D0a NbNi3, (001) in-plane biaxial strain of -0.75% | DFT-PBE | N(E) within ~0.2 eV of EF 0.632 states/eV per atom